Computed values

Li2FeCoP2 in No. 115, -0.5% biaxial strain parallel to (001) / DFT-PBE / energy relative to the unstrained cell 0.565 meV/atom / mean in-plane stress, positive in tension -1.214 GPa
Li2CuGe in No. 216 / DFT-PBE / volume 13.5 Å³ per atom
FeSe in P63/mmc / rev-vdW-DF2 / density of states within about 0.2 eV of the Fermi level 1.106 states/eV per atom / mean Fermi velocity 2.759 10⁵ m/s / spin polarisation near the Fermi level -39.95 % / largest spin moment on one atom 1.958 μB
Gd3CSb in No. 221, [110], [001] shear strain component = +4.5% / DFT-PBE / largest spin moment on one atom 6.836 μB / energy relative to the unstrained cell 6.310 meV/atom / shear stress 1.851 GPa